Computed values

1. hydroxylated monoclinic HfO₂(1̄11) surface with 2.3 terminal and 2.3 bridging OH groups per nm², reaction O-H* + HfCl4 → O-HfCl3* + HCl at a full inhibitor layer of aniline (bound by aniline + OH* → C6H6N* + H2O; 4.6 per nm²), less one molecule per cell,, 1.31 nm² cell: rev-vdW-DF2//r²SCAN+rVV10 (remark: not checked against measurements) transition-state level, with the zero of energy at the separated reactants 0.51 eV, surface reaction barrier starting from the adsorbed state 1.06 eV, shift of the transition-state energy by the inhibitor, inhibited less uninhibited surface, each at its best site 2.47 eV, E(adsorbed products) − E(separated reactants) 0.46 eV, ΔE, separated reactants → separated products -0.15 eV